{"formula": "SrS", "case": "slab model of the (001) surface, around 9 angstroms thick, outermost strontium swapped out for barium", "xc": "HSE", "ionization energy [eV]": 4.1}
{"formula": "(010) Sn₂MgO₃ surface", "sg": "P2₁/m, #11", "case": "6.0 Å thick film", "xc": "GGA-PBE", "ionization energy [eV]": 4.6}
{"formula": "(100) AlLaO₃ surface", "sg": "I4/mcm, #140", "case": "5.4 Å thick film", "xc": "PBE+D3(BJ)", "ionization energy [eV]": 5.7}
{"formula": "orthorhombic CaCl2", "sg": "Pnnm", "case": "(001) surface, 10.3 Å film", "xc": "optB88-vdW", "ionization energy [eV]": 6.8}
{"formula": "TiZrS₂Se₂", "sg": "Pm, #6", "case": "freestanding sheet, layer number N = 1", "xc": "optB88-vdW", "remark": "doubtful", "ionization energy [eV]": 5.6}
{"formula": "Bi3Sb3Se5S4", "case": "sheet", "xc": "HSE", "ionization energy [eV]": 6.1}
{"formula": "(112̄0) AlGaNAs surface", "sg": "R3m, #160", "case": "3.6 Å thick film", "xc": "r²SCAN", "ionization energy [eV]": 5.9}
{"formula": "(112̄0) AlGa₂As₂Sb surface", "sg": "P3m1, #156", "case": "10.3 Å thick film", "xc": "r²SCAN", "ionization energy [eV]": 5.1}
{"formula": "rock-salt CaSe", "sg": "Fm-3m", "case": "(001) surface, 8.9 Å film", "xc": "HSE06@PBE", "ionization energy [eV]": 5.4}
{"formula": "Al2B3N5", "sg": "C2", "case": "(100) surface, 6.3 Å film", "xc": "GGA-PBE", "ionization energy [eV]": 5.8}
{"formula": "(100) ordered InAs₀.₅Sb₀.₅ surface", "sg": "Pmn2₁, #31", "case": "6.8 Å thick film", "xc": "HSEsol", "ionization energy [eV]": 5.2}
{"formula": "(0001) AgLi₂P surface", "sg": "P6₃/mmc, #194", "case": "7.7 Å thick film", "xc": "PW91", "ionization energy [eV]": 2.1}
{"formula": "CdPbTe₂", "sg": "R3m, #160", "case": "freestanding sheet, layer number N = 1", "xc": "r2SCAN+D3(BJ)", "remark": "doubtful", "ionization energy [eV]": 5.6}
{"formula": "HfS₂", "case": "freestanding sheet", "xc": "HSE", "ionization energy [eV]": 7.0}
{"formula": "(010) SiGe₂N₄ surface", "sg": "P2₁/m, #11", "case": "7.6 Å thick film", "xc": "GGA-PBEsol", "ionization energy [eV]": 5.9}
{"formula": "Ge3STe2", "sg": "Cm", "case": "(010) surface, 4.0 Å film", "xc": "GGA-PBEsol", "ionization energy [eV]": 4.7}
{"formula": "(112̄0) GeSiCSn surface", "sg": "R3m, #160", "case": "3.7 Å thick film", "xc": "GGA-PBE", "ionization energy [eV]": 4.8}
{"formula": "CdBr₂", "case": "freestanding sheet", "xc": "r²SCAN", "ionization energy [eV]": 7.6}
{"formula": "ordered GeS₀.₂₅Se₀.₇₅", "case": "freestanding sheet", "xc": "revTPSS", "ionization energy [eV]": 4.3}
{"formula": "Zn5S4Se", "sg": "R3m", "case": "(11-20) surface, 5.7 Å film", "xc": "GGA-PBEsol", "ionization energy [eV]": 6.0}
{"formula": "BaHgO2", "sg": "R-3m", "case": "(11-20) surface, 6.3 Å film", "xc": "GGA-PBE", "ionization energy [eV]": 3.9}
{"formula": "(001) θ-Al₂O₃ surface", "case": "21.7 Å thick film", "xc": "GGA-PBEsol", "ionization energy [eV]": 6.7}
{"formula": "Cd3Hg2Se5", "sg": "I-4m2", "case": "(100) surface, 8.7 Å film", "xc": "GGA-PBEsol", "ionization energy [eV]": 5.5}
{"formula": "YBiTe3", "sg": "R3m", "case": "sheet, 1 layer", "xc": "PBE+D3(BJ)", "remark": "doubtful", "ionization energy [eV]": 6.0}